First-principles data

Ta2Li16P8O (R-3)
functional: PBEsol
a-axis length: 7.012 Å
length of lattice vector c: 29.84 Å
volumetric mass density: 2.888 g/cc
average nearest-neighbor distance: 2.334 Å
avg. distance from Ta to its 4 NNs: 2.362 Å

(100) Ti2CaSrO6 surface (I-42m), 5.4 Å film
functional: r²SCAN
EA: 2.16 eV

rock-salt PbSe (Fm-3m), (001) surface, 9.3 Å film
functional: SCAN
remark: doubtful: it includes the strain energy of another functional's geometry
surface energy σ: 0.28 J/m²

ZnMgSSe (P3m1), iron substituting for zinc (site 3 of 4), 25% Fe
functional: HSE06
calculated maximum bandgap in the neighbourhood of the Fermi energy: 0.430 eV
calculated HOMO-LUMO gap: 0.000 eV
cell spin magnetic moment: 4 Bohr magnetons
maximum site-projected spin moment: 3.556 Bohr magnetons

(010) CoFe3 surface (Cmmm), 6.0 Å film
functional: EAM (force field)
surface energy σ: 1.61 J/m²

NbSiC2 (P63mc), tantalum substituting for niobium, 1 in 8
functional: LDA
density of states within about 0.4 eV of the Fermi energy: 0.394 states/eV per atom

ordered Co2As0.75P0.25 (Pm)
functional: PBEsol
net magnetic moment μ: 0.10 μB per atom

(11-20) InScO3 surface (R3c), 8.1 Å film
functional: PBEsol
IP: 6.61 eV

YB2C2 (P4/mbm), neutral B vacancy, 40-atom cell, from the pure elements
functional: r²SCAN
defect formation enthalpy ΔH_f: 2.65 eV

Ni5Co4Fe3 (Pm)
functional: PBEsol
formation energy from the elements: -0.04 eV/atom

TaMo4, (0001) film, about 14 Å thick ({111} on the underlying cubic axes), with W for the outermost Mo
functional: PBEsol
WF: 4.23 eV

ilmenite-type ZnGeO3 (R-3), (11-20) surface, 7.6 Å film
functional: rigid-ion Morse (force field)
surface energy σ: 1.85 J/m²